ωB97M-V//ωB97X-D3(BJ) gives the vapor-phase ligand metathesis of Ta(CH$_{3}$)$_{3}$Cl$_{2}$ with Si$_{2}$H$_{6}$ giving TaH(CH$_{3}$)$_{3}$Cl and SiH$_{3}$SiH$_{2}$Cl (remark: not checked against measurements) an enthalpy change of the reaction at 298 K of 93.2 kJ mol⁻¹, a reaction Gibbs energy Δ$_{r}$G at 100 °C and 1 bar of 84.1 kJ mol⁻¹, a reaction Gibbs energy Δ$_{r}$G at 200 °C and 1 bar of 80.8 kJ mol⁻¹, a reaction Gibbs energy Δ$_{r}$G at 300 °C and 1 bar of 77.3 kJ mol⁻¹ and a reaction Gibbs energy Δ$_{r}$G at 400 °C and 1 bar of 73.7 kJ mol⁻¹.
ωB97M-V//ωB97X-D3(BJ) gives gaseous GaCl2(OMe) (name: dichloro(methoxo)gallium) a ΔE$_{relax}$ (cation, neutral geometry → cation geometry) of -0.70 eV and an anion energy change on optimisation from the neutral molecule's geometry of -1.41 eV.
r2SCAN predicts that an O atom (bonded to 1 Ga and 2 Zn; to 1 Ga and 3 Zn without the defect; 3.87 Å from the defect) at an O vacancy (charge 0; the missing O was bonded to 1 In, 1 Ga and 2 Zn; nearest metals Ga at 1.7 Å, Zn at 1.8 Å, Zn at 2.3 Å, In at 2.4 Å and Zn at 3.2 Å) in non-crystalline InGaZnO$_{4}$ (remark: not checked against measurements; a learned potential made the glass; with the core hole its sign may differ) has an initial-state oxygen 1s core-electron binding energy minus its mean value in the film without defects of -0.07 eV and an initial-state O 1s core-level binding energy shift relative to the same atom in the defect-free structure of -0.53 eV.
RPBE at r2SCAN's lattice predicts that P on Si's site next to interstitial H in β-Si3N4 [P63/m] (charge 0, Cs symmetry) has a length of the defect's H-N bond of 1.009 Å and a H···A distance (A = nearest acceptor faced by the defect H, here N) of 2.222 Å.